Simulation summary

When a substitutional Cl impurity at the O site adjacent to a substitutional N impurity at the O site in monoclinic zirconia [P21/c] (charge +3, spin 1/2, on the O site with 3 Zr at a mean 2.09 Å and the O site with 3 Zr at a mean 2.09 Å, about C1 symmetry, nucleus: Zr with 7 O at 2.03 to 2.28 Å, 3.1 Å from the atom with the most spin) is calculated with r²SCAN on HSE06 geometries, the e²qQ/h (⁹¹Zr) is -27.3 MHz and the atomic spin population (Voronoi partitioning) is 0.011 electrons.